A neutral V_P center (site 2 of 8) in ordered Ga0.125Al0.875P in P3m1, #156 (cell size N_atoms = 48) was studied in HSE06, where its theoretical maximum gap around the Fermi energy equals 1.276 eV, its theoretical E_gap (HOMO-LUMO) equals 0.000 eV, its net spin magnetisation per cell equals 1 Bohr magnetons and its largest on-site spin moment equals 0.180 Bohr magnetons.